Calculated properties

B2NAs (space group P-6m2); rVV10; volume 14.0 Å³/atom
Pt₆TiSi₂ (space group P-6), (0001) plane strained biaxially by -1%; GGA-PBEsol; volume 14.7 Å³/atom
CsKF₂ (space group P4/mmm), at the lattice parameters of CsRbF₂; PET-MAD-S 1.6 (machine-learned potential); lowest optical phonon at the zone centre (negative if imaginary) -57.23 cm⁻¹
Hf₂SSe₃ (space group P3m1), (0001) plane strained biaxially by -1%; MACE-MPA-0+D3(BJ) (machine-learned potential); energy relative to the unstrained cell 2.053 meV/atom; mean in-plane stress, positive in tension -1.442 GPa
Li₂TaNbO₆ (space group R3), +1.5% shear deformation between [11-20] and [0001]; DFT-LDA; hole mass (harmonic mean over directions) 1.899 m_e
Sr₂ZrSnO₆ (space group I4/m), under 2.5 GPa pressure; HSE; theoretical smallest direct gap 6.025 eV
InAl₂Sb₃ (space group P1), uniaxial strain ∥ [001]: +1.5%; GGA-PBE (remark: doubtful: it relaxed to a cell whose proportions differ from the given one's by over 8%); electron effective mass 0.04 m_e
AlBNP (space group P-6m2); DFT-LDA (remark: doubtful: it includes the strain energy of another functional's geometry); formation energy 1.15 eV/atom